Computed values

Compound; Case; Theory; Remark; Result
undercoordinated Ge site (one dangling bond, three bonds to Ge) occupied by B instead of Ge near the interface between a film of HfO2 and its Ge(001) substrate; 0.6 Å from the bottom HfO2/Ge(001) interface (interface 2), on the Ge side; hybrid DFT (HSE06); one site in one model; "net spin moment of the cell at charge 0 0.00 Bohr magnetons; B–Ge bond length, the shortest bond of the B atom, in charge state 0 2.058 Å; intrinsic atomic orbital charge, B atom, q = 0 -0.35 e"
aluminum on the hafnium site near the interface of a-HfO2 on a-Al2O3; a-HfO2 side, 2.2 Å from interface 2, site with 6 O nearest neighbors; hybrid DFT (HSE06); one site in one model; "net spin moment of the cell at charge -1 0.00 Bohr magnetons; Al–O bond length, the shortest bond of the Al atom, in charge state -1 1.730 Å; intrinsic atomic orbital charge, Al atom, q = -1 1.27 e"
Si on Hf's site near the interface of Hf0.5Zr0.5O2/SiO2 on Si(001); 0.8 Å into the amorphous SiO2 from interface 2, the first interface of SiO2 with Hf0.5Zr0.5O2, at a site bonded to 5 O; hybrid DFT (HSE06); one site in one model; "net spin moment of the cell at charge -1 1 Bohr magnetons; Si–O bond length, the shortest bond of the Si atom, in charge state -1 1.699 Å; intrinsic atomic orbital charge, Si atom, q = -1 1.33 e; max. Hirshfeld spin per atom (Si, q = -1) 0.63 Bohr magnetons"
near-interface oxygen interstitial in SiO2/4H-SiC(11-20); 7.4 Å from interface 2 inside 4H-SiC, 1 C + 2 Si bonds in charge state +2, 4 Si bonds in charge state -2; hybrid DFT (HSE06); one site in one model; "net spin moment of the cell at charge +2 0.00 Bohr magnetons; O–C bond length, the shortest bond of the O atom, in charge state +2 1.320 Å; intrinsic atomic orbital charge, O atom, q = +2 -0.50 e"
interstitial H near the interface of amorphous La2O3 on amorphous SiO2; 4.0 Å into the amorphous La2O3 from interface 1, bonded to 1 La + 1 O at charge +1, bonded to 3 La at charge -1; hybrid DFT (HSE06); one site in one model; "net spin moment of the cell at charge +1 0.00 Bohr magnetons; H–O bond length, the shortest bond of the H atom, in charge state +1 0.983 Å; intrinsic atomic orbital charge, H atom, q = +1 0.35 e"
a Ga dangling bond (backed by three N) with added H near the interface of Si3N4 on the polar faces of GaN; 0.6 Å into the GaN from interface 1, the Ga face, (0001), of GaN against Si3N4; hybrid DFT (HSE06); "one site in one model; the passivant doesn't stay bonded at the defect; the defect moves or rebonds away from this site"; net spin moment of the cell at charge -2 0.00 Bohr magnetons
hydrogen interstitial close to the amorphous Al2O3/amorphous Si3N4 interface; 2.4 Å from interface 2 in a-Si3N4, bonded to 1 N for q = +1 and to 1 Si for q = -1; hybrid DFT (HSE06); "one site in one model; its depth differs with its charge"; "net spin moment of the cell at charge +1 0.00 Bohr magnetons; H–N bond length, the shortest bond of the H atom, in charge state +1 1.012 Å; intrinsic atomic orbital charge, H atom, q = +1 0.34 e"
substitutional Si on the Ga site near the interface of SiO2 on the polar faces of GaN; 3.3 Å into the GaN from interface 1 (Ga-face (0001) GaN against SiO2), site bonded to 4 N; hybrid DFT (HSE06); one site in one model; "net spin moment of the cell at charge -1 0.00 Bohr magnetons; Si–N bond length, the shortest bond of the Si atom, in charge state -1 1.722 Å; intrinsic atomic orbital charge, Si atom, q = -1 1.42 e"
Si vacancy near the Si(001)/pseudomorphic Ge interface; 3.4 Å on the Si side of interface 1, site bonded to 4 Si atoms; hybrid DFT (HSE06); "one site in one model; the defect moves or rebonds away from this site"; "net spin moment of the cell at charge -1 1 Bohr magnetons; nearest Si–Si spacing across the vacancy for q = -1 2.43 Å; max. Hirshfeld spin per atom (Si, q = -1) 0.39 Bohr magnetons"
regular Hf atom (as a self-trapping site) near the interface of HfO2/SiO2 on Si(110); 1.8 Å inside the amorphous HfO2 layer from interface 3 (second SiO2/HfO2 boundary), 5 O neighbours bonded; hybrid DFT (HSE06); one site in one model; net spin moment of the cell at charge 0 0.00 Bohr magnetons
ordinary Si–Si bond with additional N in the vicinity of the interface of SiO2 with (001) silicon (model 2); depth in Si = 1.9 Å, relative to interface 1; hybrid DFT (HSE06); "one site in one model; its rebonding leaves an atom further out short of a bond"; "net spin moment of the cell at charge -1 0.00 Bohr magnetons; N–Si bond length, the shortest bond of the N atom, in charge state -1 1.714 Å; intrinsic atomic orbital charge, N atom, q = -1 -1.08 e"
V_O + N near the interface of amorphous Al2O3 on beta-Ga2O3(-201); z = 0.7 Å into amorphous Al2O3, with z = 0 at interface 2; hybrid DFT (HSE06); one site in one model; "net spin moment of the cell at charge +4 1 Bohr magnetons; N–O bond length, the shortest bond of the N atom, in charge state +4 1.285 Å; intrinsic atomic orbital charge, N atom, q = +4 0.16 e; max. Hirshfeld spin per atom (N, q = +4) 0.55 Bohr magnetons"
single N atom on free-standing 1L h-BN with a single B vacancy rimmed by 3 substitutional O atoms; where the atom lands; HSE06-D3(BJ) on r2SCAN+rVV10 geometries; -; "total magnetic moment μ_tot (spin contribution) 3 Bohr magnetons; theoretical Γ–Γ electronic gap with 71 membrane atoms per supercell 4.23 eV"
one H2 molecule on free-standing monolayer H-phase MoS2 with a seven-atom vacancy of one Mo and its six S neighbours; bond-broken, chemisorbed state; RPBE-D3(0) on r2SCAN+rVV10 geometries; one such state, which may not be the lowest; total magnetic moment μ_tot (spin contribution) 4 Bohr magnetons
oxygen vacancy (V_O) in the vicinity of the β-Ga2O3(-201)/amorphous SiO2 interface; a-SiO2 side, 5.7 Å from interface 1, site with 2 Si nearest neighbors; hybrid DFT (HSE06); one site in one model; "net spin moment of the cell at charge +2 0.00 Bohr magnetons; nearest Si–Si spacing across the vacancy for q = +2 4.31 Å"
an O vacancy near the interface of orthorhombic HfO2(100) on amorphous SiO2; 5.7 Å into the amorphous SiO2 from interface 1, at a site bonded to 2 Si; hybrid DFT (HSE06); one site in one model; "net spin moment of the cell at charge +1 1 Bohr magnetons; nearest Si–Si spacing across the vacancy for q = +1 4.16 Å; max. Hirshfeld spin per atom (Si, q = +1) 0.66 Bohr magnetons"